Simulation summary

1. Pd2PtCo3O6 (C2/m, #12): DFT (LDA) N(E) within ~0.4 eV of EF 0.270 states/eV per atom
2. VPBr (P6_3mc, #186), Cl substituting for Br (Cl_{Br}), 1 in 8: DFT (LDA) (remark: doubtful) N(E) within ~0.4 eV of EF 0.711 states/eV per atom, DOS spin polarization near EF -1.57 %
3. alpha-zirconium (P6_3/mmc, #194), substitutional Hf impurity (Hf_{Zr}), 1 in 36: AM05 N(E) within ~0.4 eV of EF 1.048 states/eV per atom
4. PtAgCuZn (Pmm2), neutral Zn vacancy, 32-atom cell: DFT (PBEsol) N(E) within ~0.4 eV of EF 0.351 states/eV per atom
5. In2Ga4PSb5 (Pm, #6): DFT (LDA) N(E) within ~0.4 eV of EF 0.095 states/eV per atom
6. Fe2CoPt2MnNi2 (C2/m): DFT (r2SCAN) N(E) within ~0.4 eV of EF 0.588 states/eV per atom, DOS spin polarization near EF -49.89 %, maximum local spin moment 3.721 μ_B
7. HfZrCN (P3m1, #156): DFT (PBEsol) N(E) within ~0.4 eV of EF 0.318 states/eV per atom
8. Cu3Au-type HfIr3, neutral missing Hf atom (V_{Hf}), 32-atom cell: DFT (PBE) N(E) within ~0.4 eV of EF 0.874 states/eV per atom
9. NbWTe4 (P-6m2, #187), neutral interstitial Nb (Nb_{i}), 24-atom cell: r2SCAN+rVV10 N(E) within ~0.4 eV of EF 0.426 states/eV per atom
10. alpha-Sn (Fd-3m): PBE+U N(E) within ~0.4 eV of EF 0.100 states/eV per atom
11. VSiC2 (P3m1, #156): DFT (r2SCAN) (remark: doubtful: the average over energy may be far from the value at the Fermi level itself, and can even change the other way) N(E) within ~0.4 eV of EF 0.384 states/eV per atom
12. RuNiCu2Al4 (Cmmm, #65): DFT (r2SCAN) N(E) within ~0.4 eV of EF 0.364 states/eV per atom
13. Mn2GaAlSn2 (P4mm, #99), neutral antisite Sn on the Ga sublattice (Sn_{Ga}), 24-atom cell: DFT (r2SCAN) N(E) within ~0.4 eV of EF 0.452 states/eV per atom, DOS spin polarization near EF -30.89 %, maximum local spin moment 3.438 μ_B
14. RuCuAl12 (Amm2, #38), Zn substituting for Al (Zn_{Al}) (next to 9 Al and 2 Ru), 1 in 48: r2SCAN+D3(BJ)-ATM N(E) within ~0.4 eV of EF 0.378 states/eV per atom
15. RhCuAl2 (P4/mmm, #123): DFT (PBE) N(E) within ~0.4 eV of EF 0.335 states/eV per atom, G_Hill 63.04 GPa, Young's modulus (Voigt–Reuss–Hill average) 165.8 GPa, second-order elastic constant C11 202.7 GPa, second-order elastic constant C12 120.6 GPa, second-order elastic constant C13 129.8 GPa
16. Nb6AlSb (Pm-3, #200): DFT (PBEsol) (remark: doubtful) N(E) within ~0.4 eV of EF 1.039 states/eV per atom
17. beta′-CuZn, Li substituting for Zn (Li_{Zn}), 1 in 16: DFT (PBEsol) N(E) within ~0.4 eV of EF 0.259 states/eV per atom
18. ZrCuSiAs (P4/nmm, #129): DFT (LDA) N(E) within ~0.4 eV of EF 0.202 states/eV per atom
19. V2CN (P4/mmm, #123), B substituting for C (B_{C}), 25% B: DFT (LDA) N(E) within ~0.4 eV of EF 0.612 states/eV per atom
20. CrWN2 (Pmm2), Ta substituting for W, 25% Ta: DFT (PBEsol) N(E) within ~0.4 eV of EF 0.583 states/eV per atom
21. zirconium carbosulfide MAX phase, neutral missing C atom (V_{C}), 32-atom cell: DFT (r2SCAN) N(E) within ~0.4 eV of EF 0.331 states/eV per atom
22. yttrium dialuminide (Fd-3m, #227), Ge substituting for Al (Ge_{Al}), 1 in 16: revTPSS N(E) within ~0.4 eV of EF 0.468 states/eV per atom
23. NbWMo2S8 (P1, #1), neutral missing S atom (V_{S}) (site 6 of 8), 24-atom cell: GFN1-xTB (tight binding) N(E) within ~0.4 eV of EF 0.254 states/eV per atom
24. tetragonal BaFe2As2 (I4/mmm), P substituting for As, 1 in 10: DFT (LDA) N(E) within ~0.4 eV of EF 0.723 states/eV per atom